According to DFT-r2SCAN, a Re interstitial defect in diamond cubic silicon [Fd-3m] (global-minimum configuration found for each charge state) has an isotropic elastic dipole in charge state 0 (positive for lattice expansion) of 0.0 eV.